1. gaseous Ru(iPrCp)2, name: bis(isopropylcyclopentadienyl)ruthenium: binary-encounter-Bethe (BEB) theory on G0W0 levels//ωB97X-D3(BJ) (remark: not checked against measurements) 8 eV total electron ionisation (EI) cross-section 0.412 Å², 10 eV total electron ionisation (EI) cross-section 2.27 Å², 12 eV total electron ionisation (EI) cross-section 4.64 Å², 15 eV total electron ionisation (EI) cross-section 10.4 Å², 20 eV total electron ionisation (EI) cross-section 21.2 Å², 30 eV total electron ionisation (EI) cross-section 36.3 Å²
2. dicobalt hexacarbonyl tert-butylacetylene adsorbed on bare Rh(111), coverage 1.01 per nm², intact: r²SCAN+rVV10 (remark: partly dissociated, with a bond stretched by over 18%; at best metastable, as a reacted form is lower in r2SCAN+rVV10) d_min(Co_ads-Rh_surf) 2.59 Å, largest-magnitude change in Co-C bond length on adsorption (signed) 1.577 Å, largest-magnitude change in Co-Co bond length on adsorption (signed) 0.268 Å, largest-magnitude change in C-H bond length on adsorption (signed) 0.069 Å
3. interstitial-type N defect near the boundary of a SiO2 layer on Si3N4, 1.1 Å into the amorphous SiO2 from interface 2, bonded to 1 N + 1 Si at charge +1, bonded to 3 Si at charge -3: HISS (remark: one site in one model; shallow levels aren't counted; includes a wider rearrangement of the stack; the defect moves or rebonds away from this site; its depth differs with its charge) stable charge state at the VBM of amorphous Si3N4 1 e, stable charge state with the Fermi level at the conduction band minimum of a-Si3N4 -3 e
4. amorphous Ga-Zn oxide (Ga:Zn = 5:1), Ga atom (neighbours O at 1.82, 1.86, 1.88 and 1.92 Å; nearest metal Zn at 2.94 Å; 3.13 Å from the defect) at interstitial H (charge +1; as a hydroxyl; nearest metals Ga at 2.4 Å, Zn at 2.6 Å, Ga at 2.6 Å, Zn at 3.1 Å and Ga at 3.1 Å): r²SCAN ΔSCF (remark: not checked against measurements; a learned potential made the glass; includes a lasting rearrangement of the glass; without the cell's charged background, about 0.2 eV higher per unit of positive charge) ΔE_B(Ga 2p) with respect to the pristine-film Ga average 0.27 eV
5. rutile SnO2 [P42/mnm], vacancy of O, net spin 1 μB at charge +1 and 0 μB at charge 0: DD-r²SCAN (remark: such values missed their lab check) PL band width W(0 K) for hole capture by the 0 state 0.48 eV
6. OH-functionalized Si(111) surface with one group bonded to each top-layer Si, band of the Mo-Cl stretch of Cl bonded to Mo (mixed with the torsion of OH bonded to Si; skeletal bend at Mo bonded to Cl and three O; one mode per cell) at the reacting site after the step O-H* + MoO2Cl2 → O-MoO2Cl* + HCl, 1.2 nm² cell: r²SCAN+rVV10 (remark: an idealized termination; the product may have lower forms) harmonic vibrational wavenumber ν̃ 457 1/cm, harmonic band position after H → D exchange 452 1/cm
7. pristine (110) surface of rutile TiO2, ordered monolayer of the sulfonic acid C8H18O3S (R-SO3H → RSO3* + H*, R = octyl, H* on a surface anion), 2.61 molecules per nm², 1 per cell: rev-vdW-DF2 (remark: not checked against measurements; sensitive to the slab's thickness) energy of reaction per attached molecule starting from the unfunctionalised substrate and the gas (negative if downhill) -2.73 eV, grafting energy per unit area from the vapour onto the ungrafted surface (negative = favourable) -7.1 eV/nm²
8. pristine copper (111) surface, one impact of a neutral 25 eV Xe atom, incident along the normal, aimed at a point 0.1 Å from the highest Cu atom, on a line that passes 0.10 Å from Cu at the top and 1.36 Å from Cu 2.1 Å below the top, slab at 0 K: r²SCAN molecular dynamics (remark: not checked against measurements; one trajectory, not a mean) residual broken-bond count in the slab 0.00
9. gas-phase addition MoO2(acac)2 + N2H4 → MoO(NH2NH)(acac)2(OH), acac: acetylacetonate: PW6B95-D3(BJ)//ωB97X-D3(BJ) (remark: not checked against measurements; part of the path wasn't followed, so the barrier may be higher) ΔH‡ (298 K, singlet path, vs. separated reactants) 106.4 kJ mol⁻¹
10. bare Mo(110), gain peak (mostly the scissor of CH2 bonded to C and two Mo) in the infrared difference spectrum (after less before, reacting groups only, field normal to the surface, 20 cm-1 line width) of the step Et* → CH2=CH2* + H* (earlier: Et is adsorbed alone), 1.1 nm² cell: r²SCAN+rVV10 (remark: such values missed their lab check in r2SCAN+rVV10; the product may have lower forms) harmonic vibrational wavenumber ν̃ 1394 1/cm
11. pristine (0001) facet of β-phase Si3N4, reacted Mo(CO)6 (split into C5MoO5 (on N and Si) and CO (on N and Si)), coverage 0.67 per nm²: r²SCAN on r²SCAN+rVV10 geometries (remark: the surface is metastable, as it has a lower form; other products may be lower) vacuum-level shift upon adsorption (vs. the adsorbate-free surface) 0.46 eV
12. cubic gallium phosphide, v(P)–Si(Ga) complex, charge 0, atom: Ga with 3 P at 2.40 to 2.55 Å and 1 Ga at 2.77 Å, 1.9 Å from the defect: PBEsol ΔSCF on r²SCAN geometries (remark: such values missed their lab check, which had only other elements; one k-point can split like atoms by about 0.3 eV) E_B(Ga 2p) − E_B(Ga 2p, perfect crystal) -0.30 eV
13. ruthenium (Ru) [Fm-3m], in uniaxial strain normal to (111), lateral lattice held: RPBE (remark: past the first instability in r2SCAN) σ_true at 6% tensile strain 28.0 GPa, σ_true at 9% tensile strain 36.8 GPa, σ_true at 12% tensile strain 42.7 GPa, σ_true at 15% tensile strain 46.2 GPa, σ_true at 18% tensile strain 47.7 GPa, σ_true at 21% tensile strain 47.6 GPa
14. wurtzite aluminum nitride, C(N)–Be(Al) complex, charge +1, spin 1/2, about Cs symmetry, nucleus: N with 4 Al at 1.85 to 1.91 Å, 3.16 Å from the atom with the most spin, mean of 2 alike: PBEsol on HSE06 geometries (remark: this charge is never the stable one) a_iso(¹⁴N) 5.08 MHz, axial part b of the ¹⁴N hyperfine interaction (A∥ = a_iso + 2b) 2.20 MHz, ¹⁴N quadrupole coupling constant e²qQ/h -0.36 MHz, atomic spin population (Voronoi partitioning) 0.042 electrons
15. subsurface interstitial Cl under the Al/Ru-terminated RuAl(110) surface, 1.3 Cl atoms/nm², most stable site 2.15 to 4.3 Å deep: RPBE on rescaled rev-vdW-DF2 geometries (remark: the same calculation in rev-vdW-DF2 missed its lab check on pure metals; metastable, as a structure with a displaced host atom lies lower) Cl absorption energy relative to gas-phase HCl − ½ H2 (negative = exothermic) 5.31 eV, energy difference ΔE with respect to Cl at the surface adsorption site 6.28 eV
16. HfO2 over a SiO2 interfacial layer on Si(110), Si dangling bond (backed by three Si, a centre of the Pb family) with added H near the interface, 0.9 Å into the Si from interface 1, the upper (110) face of Si against SiO2: r2SCAN (remark: one site in one model; shallow levels aren't counted; a lower structure may be missing) single stable charge state over the full range of E_F in the Si gap 0.00 e